First-principles data

a dielectric-dependent hybrid + SOC predicts that the β-AlGa0.75In0.25O3–β-Ga1.75Al0.25O3 heterointerface, pseudomorphic on β-Ga1.75Al0.25O3($\bar{2}$01) has an electron barrier from the first layer into the second of -0.449 eV, a computed first layer's gap of 5.776 eV and a computed second layer's gap of 5.306 eV.
HSE06 + SOC gives In0.125Al0.375Ga0.5P/In0.25Al0.1875Ga0.5625P on GaP(001) an electron barrier from the first layer into the second of 0.072 eV, a hole barrier from the first layer into the second of -0.140 eV, a computed first layer's gap of 2.083 eV and a computed second layer's gap of 2.016 eV.
HSE06 + SOC gives the AlSb–InSb$_{0.0625}$As$_{0.9375}$ heterointerface, pseudomorphic on GaSb(001) an electron barrier from the first layer into the second of -1.387 eV, a hole barrier from the first layer into the second of 0.140 eV, a computed first layer's gap of 1.456 eV and a computed second layer's gap of 0.208 eV.
HSE06 + SOC gives the Ge–GaAs$_{0.0625}$P$_{0.625}$Sb$_{0.3125}$ heterointerface, pseudomorphic on MgS(110) (remark: this method failed a lab check: barrier for electrons) an electron barrier from the first layer into the second of 0.346 eV.